Calculations on the (11-20) surface of Au3Ag (P-6m2) (5.7 Å film) with PBEsol yield a work function φ of 4.92 eV.

With r²SCAN, we obtain for the (10-11) Rh3 W1 surface (P6<sub>3</sub>/mmc) (t<sub>film</sub> = 15.9 Å) a work function φ of 4.62 eV.